DFT results

At the r2SCAN+rVV10 level, Cl8Li2PbPd [P-1, no. 2] shows a distance to the convex hull of 76 meV per atom, a cohesive energy (E_coh) of 3.05 eV/atom, a crystal density of 3.63 g cm⁻³ and a ΔHf (incl. SOC) of -1.249 eV/atom.

According to r2SCAN + SOC, C5H4Br2CuN [P21/c, no. 14] has a valence-band spin splitting of 0.00 meV, a valence-band spin-splitting coefficient α of 0.00 eV Å, a CB spin splitting of 0.00 meV and a k-linear conduction-band spin-splitting coefficient of 0.00 eV Å.

According to HSE, AgCaF6 [C2/m, no. 12] has a calculated energy gap of 1.98 eV.

According to r²SCAN, Ba4Hg3In [I4/mmm, no. 139] has a Vzz at the Ba nucleus of -2.54 ×10²¹ V/m², an electric field gradient asymmetry η at the barium nucleus of 0.61, an unsigned quadrupole coupling constant (QCC) of Ba of 14.5 MHz and a position of the highest-frequency peak in the barium NQR spectrum of 7.68 MHz.

According to r²SCAN, AgGa4La2Pd3 [P-4m2, no. 115] has a K0 of 102 GPa.

At the r²SCAN level, CoInIrTi [F-43m, no. 216] shows a L* of 77, a redness (a*) of -2, a b* coordinate in CIELAB colour space of -4 and a C*ab of 5.

According to r²SCAN, Cu4PtZn3 [Pmma, no. 51] has a DOS at the Fermi level of 0.28 per eV per atom.

According to r²SCAN, Ag7Ga5La [Imm2, no. 44] has an average volume of lanthanum atoms by Bader partitioning of 22.3 Å3, an average volume of silver atoms by Bader partitioning of 18.9 Å3 and an average volume of gallium atoms by Bader partitioning of 16.1 Å3.